First-principles data

At the ωB97X-D3(BJ) level, the formation of Ru(CH2CHCHCH2)(C2H5)I(CO)2 from Ru(CH2CHCHCH2)(CO)2 and CH3CH2I by gas-phase oxidative addition (remark: the path may end in a higher isomer of the product) shows a charge on the ruthenium centre in the product by Hirshfeld partitioning of 0.31 e.
At the HSE06 hybrid DFT level, a substitutional niobium impurity at the zinc site (Nb(Zn)) in ordered Mg0.5Zn0.5Se (P-4m2, No. 115) (atomically ordered alloy) shows a full width at half maximum of the emission band at room temperature for electron capture at charge +2 of 0.36 eV.
According to binary-encounter-Bethe (BEB) theory on G0W0 levels//ωB97X-D3(BJ), gaseous Si(iPr)F3 (name: trifluoro(isopropyl)silane) (remark: not checked against measurements) has a Maxwellian EII rate coefficient at kT_e = 2 eV of 9.5e-17 m³/s, a Maxwellian EII rate coefficient at kT_e = 3 eV of 1.2e-15 m³/s, a Maxwellian EII rate coefficient at kT_e = 5 eV of 1.1e-14 m³/s and a Maxwellian EII rate coefficient at kT_e = 10 eV of 7.3e-14 m³/s.
According to transition-state theory on RPBE//r2SCAN+rVV10, the etch step *Ru + *Br → RuBr(g) (the Ru is an adatom, and takes Br from the terrace) on Ru(10-10) with 1.1 Br/nm² on the terrace (in-plane supercell area: 0.92 nm2) (remark: not checked against measurements; another form of the site takes a further ligand with no barrier; its electronic state is in doubt; r2SCAN+rVV10's magnetism here may be an artefact; the products lie above the transition state) has a log10 of the rate constant for crossing the barrier (in s⁻¹) at 25 °C of 6.0, a log10 of the rate constant for crossing the barrier (in s⁻¹) at 250 °C of 8.8 and a log10 of the rate constant for crossing the barrier (in s⁻¹) at 600 °C of 10.3.
According to DD-r2SCAN, a substitutional copper impurity at the zirconium site (Cu(Zr)) in monoclinic ZrO2 (net magnetization 3 μB (q = +2), 2 μB (q = +1)) (remark: the same atoms are lower as another defect; the spin is unsure; such values missed their lab check) has a vertical transition energy for radiative electron capture, initial charge state +2 of 3.97 eV.
According to r2SCAN meta-GGA, an O atom (bonded to 2 Ga and 1 Zn; 3.61 Å from the defect) (the higher in shift of 2 such) at an O vacancy (charge +2; the missing O was bonded to 4 Zn; nearest metals Zn at 2.2 Å, Zn at 2.6 Å, Zn at 2.8 Å, Ga at 3.1 Å and Zn at 3.3 Å) in amorphous ternary oxide containing gallium and zinc in a mole ratio of 1 to 2 (remark: not checked against measurements; a learned potential made the glass; includes a lasting rearrangement of the glass; without the cell's charged background, about 0.2 eV higher per unit of positive charge; with the core hole its sign may differ) has an initial-state ΔBE(O 1s) vs. the O mean in the defect-free film of -0.03 eV and an initial-state O 1s core-level binding energy shift relative to the same atom in the defect-free structure of -0.12 eV.
At the HSE06 hybrid DFT level, K on Al's site in YAG (Y3Al5O12) (Ia-3d) (on the 16a site with 6 O neighbours at a mean 1.92 Å) (remark: this charge state isn't settled) shows a shortest K–O bond length, q = -2 of 2.36 Å and an off-center distance of the K dopant, charge state -2 of 0.00 Å.
At the DFT (PBEsol) level, RP-structured Sr3Ti2O7 (zero-stress I4/mmm geometry, axes as in the high-symmetry RP parent cell, a ≤ b) (remark: the same calculation in r2SCAN+rVV10 missed its lab check) shows an a-axis soft-mode contribution normalized to the a-axis ionic dielectric constant of 0.55 and a relative weight of the soft mode in the phonon part of the permittivity (E ∥ b) of 0.55.
At the HSE06 hybrid DFT level, a substitutional niobium impurity at the aluminum site (Nb(Al)) in ordered In0.5Al0.5P (P-4m2, No. 115) (remark: less sure for a partly filled d or f shell; a charge may not be stable) shows a (+2/+1) CTL above the VBM of 0.19 eV and a (+2/+1) CTL below the CBM of 2.07 eV.
At the RPBE//r2SCAN+rVV10 level, the ligand transfer F* + TiCl4 → Cl* + TiFCl3, which hands Cl to a top Ca atom (originally bonded to 7 F) on (111) CaF2 surface (in-plane supercell area: 1.52 nm2) (remark: not checked against measurements) shows a ΔE_min of the bound states found relative to the separated reactants of -0.23 eV and a reaction energy from the most stable bound state found to the separated products of -0.01 eV.
According to r2SCAN+rVV10//rev-vdW-DF2, the reaction Ti(N(CH3)2)2Cl2* → Ti(N(CH3)2)2Cl* + Cl* on Si-terminated C54-TiSi2(111) precovered with 7.3 CH3 per nm² (periodic surface cell of 1.36 square nanometres) (remark: the same calculation in rev-vdW-DF2 missed its lab check on clean surfaces' barriers; the surface itself rearranges; the layer rearranges into a lower form than its reference; an adsorbed state may be short-lived; the layer has a lower arrangement that the search missed; counts from the reactant's rearranged layer; the top may be too high, as its layer is in a higher form than the reactant's; may include a further rebuilding of the surface) has an intrinsic activation energy of the surface step, from the adsorbed reactant of 1.70 eV.
According to r2SCAN+rVV10//rev-vdW-DF2, the splitting of CHOH* into CH* and OH* on the Ni2Al3(10-11) surface with aluminum as the outermost layer (remark: not checked against measurements) has a reaction energy for separately adsorbed reactants and products of -3.12 eV.
According to r2SCAN meta-GGA, a Si dangling bond (two Si and one O back bonds) near the interface of Al-doped HfO2/SiO2/Si(001) (0.4 Å into the Si from interface 4, the lower (001) face of Si against SiO2, total charge 0, reaction: Si• + H2 → Si-H + H) (remark: one path at one site in one model; the released atom ends up bonded, not free; an end point may not be fully relaxed; the path dips below its start; the reactants have a lower arrangement; the same calculation in HSE06 missed its lab check) has a relative energy of the initial state (zero: separated neutral dangling bond and H2 gas molecule) of 0.18 eV.
At the r2SCAN meta-GGA level, an additional rhodium atom in the amorphous ZrO2 matrix (total charge +1, sample mean over the set of cells) (remark: a learned potential made the glass; an electronic state is unsure) shows a QTAIM charge of Rh at the transition state of migration of 0.53 e, a M_tot (migration transition state) of 0.0 μ_B, a distance from Rh to its nearest atom at the transition state of migration of 1.97 Å and a host strain energy at the saddle point of the hop of 2.19 eV.
At the HSE06 on r2SCAN geometries level, an O atom (bonded to 2 In and 3 Zn at 2.07 to 2.31 Å) in amorphous ternary oxide containing indium and zinc in a mole ratio of 1 to 2 (quenched structure 4, no defects) (remark: such values missed their lab check; a learned potential made the glass) shows a C_Q (e²qQ/h) of ¹⁷O of 2.70 MHz.
At the r2SCAN+rVV10 level, an N atom (in C4H12N2P; bonded to 2 C and P; one of 2 alike) of the adsorbed product of the step O-H* + P(NMe2)3 → O-P(NMe2)2* + HNMe2 on low-cristobalite SiO2 (101) facet terminated by single silanols at 4.9/nm² (adsorbed at a surface density of 0.61 × 10¹⁴ per cm²) (remark: the product may have lower forms) shows an internuclear distance of the nitrogen-carbon bond of 1.46 Å, an internuclear distance of the nitrogen-phosphorus bond of 1.67 Å and a height h above the top non-H atom of the adsorbate-free slab of 1.6 Å.
At the r2SCAN meta-GGA level, a potassium interstitial (K(i)) in anatase TiO2 (I41/amd, No. 141) (lowest-energy state along the hop path) (remark: not checked against measurements) shows a P_min (q = +1, EF at VBM), lowest principal value of the elastic dipole tensor Pij (P > 0 for expansion) of 3.9 eV, an intermediate principal value of the elastic dipole tensor (positive = expansive) for charge state +1, Fermi level at the VBM of 22.4 eV and a most positive principal value of the elastic dipole tensor for charge state +1, Fermi level pinned at the VBM (positive for an expansive defect) of 30.4 eV.
According to HSE06 hybrid DFT, an Al vacancy near the interface of pseudomorphic Al0.25Ga0.75N on GaN(0001) (6.1 Å into the Al0.25Ga0.75N from interface 2, the N face, (000-1), of GaN against Al0.25Ga0.75N, at a site bonded to 4 N) (remark: one site in one model; a broken-symmetry spin state) has a total spin moment in charge state +1 of 0.00 μ_B, a R_min(N-N) across the vacancy (charge +1) of 3.54 Å and a peak single-atom spin from Hirshfeld population analysis, on N, in the +1 charge state of -0.76 μ_B.
At the r2SCAN+rVV10 level, Ga/β-Mo2N(001) (single adatom, clean surface) (remark: this method missed its lab check on barriers; the slab's magnetism may be an artefact) shows a hopping diffusion barrier E_hop along the lowest-barrier direction of 0.889 eV.
According to r2SCAN meta-GGA, a Zn atom (bonded to 4 O; 3.00 Å from the defect) at an O vacancy with one H 2.2 Å away (charge -1; as H on metal; the missing O was bonded to 2 Ga and 1 Zn; the metals nearest to the vacant site are Ga at 1.2 Å, Zn at 1.9 Å, Ga at 2.4 Å, Ga at 2.7 Å and Zn at 3.1 Å) in amorphous ternary oxide containing gallium and zinc in a mole ratio of 2 to 1 (remark: such values missed their lab check; a learned potential made the glass; metals trap two of the electrons) has a C_Q (e²qQ/h) of ⁶⁷Zn of -16.9 MHz and an EFG asymmetry parameter η of 0.53.
According to optB88-vdW//rev-vdW-DF2, the surface reaction TiCl4_ad → TiCl3_ad + Cl_ad on Al-terminated Al3Ti(110) in the presence of 17.9 coadsorbed Ti per nm² (periodic surface cell of 1.4 square nanometres) (remark: the same calculation in rev-vdW-DF2 missed its lab check on clean surfaces' barriers; the surface itself rearranges; the program warned about an electronic state; it may split as it lands) has an intrinsic activation energy of the surface step, from the adsorbed reactant of 0.02 eV.
At the DD-RSH-CAM level, a substitutional iodine impurity at the carbon site (I(C)) in B4 C1 (Cm, No. 8) (Wyckoff 2a site, 4-fold coordinated by B, mean neighbour distance 1.56 Å) (remark: this charge state isn't settled) shows a shortest I–B bond length, q = +2 of 2.02 Å, an off-center distance of the I dopant, charge state +2 of 0.49 Å, a shortest I–B bond length, q = +1 of 2.02 Å, an off-center distance of the I dopant, charge state +1 of 0.51 Å, a shortest I–B bond length, q = -2 of 2.05 Å and an off-center distance of the I dopant, charge state -2 of 0.56 Å.
According to ωB97X-D3(BJ), the entrance-channel complex of the gas-phase abstraction reaction Al(N(CH3)2)3 + F -> Al(CH3NCH2)(N(CH3)2)2 + HF (spin multiplicity 2) has a carbon–hydrogen distance for the bond that the reaction cleaves of 1.10 Å, a C–H Mayer BO (bond cleaved in the reaction) of 0.95, a r(F–H) for the bond made in the reaction of 2.60 Å and a F-H Mayer bond order (bond formed by the reaction) of 0.00.
According to HSE06 hybrid DFT, a substitutional yttrium impurity at the aluminum site (Y(Al)) in wurtzite AlN (charge +1, spin 1/2, about Cs symmetry, nucleus: N with 3 Al at 1.85 to 1.88 Å and 1 Y at 2.14 Å, 3.68 Å from the atom with the most spin, mean of 2 alike) has an isotropic ¹⁴N hfcc of 0.56 MHz, a dipolar hyperfine coupling T of ¹⁴N (A∥ = A_iso + 2T) of 1.23 MHz, a ¹⁴N nuclear quadrupole coupling constant of -1.01 MHz, an EFG asymmetry parameter η of 0.05, a net unpaired spin inside the atomic Voronoi polyhedron of 0.023 electrons and a local p-channel spin population (PAW-sphere projection) of 0.017 electrons.
According to r2SCAN with a full core hole, an O atom (neighbours Zn at 1.92 Å (which has 4 O), In at 2.07 Å (5 O), In at 2.10 Å (6 O), In at 2.42 Å (6 O); 1.86 Å from the defect) at an O vacancy (charge +2; the missing O was bonded to 3 In and 1 Zn; nearest metals Zn at 1.9 Å, In at 2.3 Å, In at 2.6 Å, In at 2.7 Å and In at 3.2 Å) in amorphous ternary oxide containing indium and zinc in a mole ratio of 2 to 1 (spectral broadening 1 eV, measured ZnO peak used as the energy calibration standard) (remark: not checked against measurements; a learned potential made the glass) has an O K-edge σ_abs at peak 1 of 3 of 1.22 Mb, a maximum cross-section σ_max of O K-edge absorption peak 2 of 3 of 0.64 Mb and an O K-edge NEXAFS cross section at the 3rd of 3 maxima of 0.44 Mb.
According to HSE06 hybrid DFT, the magnesium–zinc complex (Mg(Al)–Zn(Al)) in α-Al2O3 (charge +1, spin 3/2, about C1 symmetry, nucleus: O with 3 Al at 1.84 to 1.96 Å and 1 Zn at 1.93 Å, 6.58 Å from the atom with the most spin) has an isotropic ¹⁷O hyperfine constant A_iso of -8.81 MHz, a uniaxial hyperfine constant b of the oxygen-17 nucleus (A∥ = a + 2b) of -9.84 MHz, an oxygen-17 quadrupole coupling constant (QCC) of -4.73 MHz, an EFG asymmetry parameter η of 0.62, a net unpaired spin inside the atomic Voronoi polyhedron of 0.173 electrons and an atomic s spin population ρs (PAW sphere) of 0.005 electrons.
At the r2SCAN-D4//ωB97X-D3(BJ) level, the reactant complex of the gas-phase abstraction Ru(CH2CHCH2)2(cod) + H → Ru(cyclo[CH2CH2CHCHCH2CHCHCH])(CH2CHCH2)2 + H2 (doublet; cod: 1,5-cyclooctadiene) (remark: not checked against measurements) shows a H − H(separated reactants) at 298 K of -80.0 kJ/mol.
According to HSE06 on r2SCAN+rVV10 geometries, non-centrosymmetric orthorhombic Pca21 HfO2 with S on 3.12% of the anion positions (free of stress, Hf32O62S2 per cell, easiest unconstrained route found for 180° polarization switching in 32 formula units) (remark: not checked against measurements; the saddle is unconfirmed) has a switching barrier Eb of 42.7 meV per formula unit.
According to rev-vdW-DF2, the band of the O-H stretch of hydrogen-bonded OH bonded to In and Zn (one mode per cell) at the reacting site after the step O-H* + O-AlMe2* → (O)2AlMe* + CH4 (earlier: AlMe3 monomer binds at O-H and loses Me as CH4) on InGaZnO4 (amorphous, surface OH: 6.9 nm⁻²) (slab model with a cell area of 1.2 nm²) (remark: such values missed their lab check in r2SCAN+rVV10; one small patch, and a learned potential made the glass; the product may have lower forms) has a harmonic vibrational wavenumber ν̃ of 3440 cm⁻¹.
According to detailed balance with unit sticking on r2SCAN+rVV10//rev-vdW-DF2, HBr(ads) on the mixed Mo–Si termination of tetragonal MoSi2(110) (remark: the same calculation in rev-vdW-DF2 missed its lab check on binding energies) has a common logarithm of the desorption rate coefficient k_des in s⁻¹ at 200 °C of 8.3, a common logarithm of the desorption rate coefficient k_des in s⁻¹ at 300 °C of 9.4 and a common logarithm of the desorption rate coefficient k_des in s⁻¹ at 400 °C of 10.1.
According to rev-vdW-DF2, the reaction H2* → 2 H* on Al-terminated Al3Ta(110) precovered with 15.8 Ta per nm² (1.4 nm² cell) (remark: this method missed its lab check on clean surfaces' barriers; it binds differently on the clean surface) has a ΔETS relative to the clean surface (gas-phase reference for both) of -1.31 eV.
According to HSE06-D3(BJ) on r2SCAN+rVV10 geometries, one Br atom on free-standing graphene with a divacancy (at the transition state for passing through) (remark: bonds of the sheet break open) has a net magnetic moment of 1 μ_B.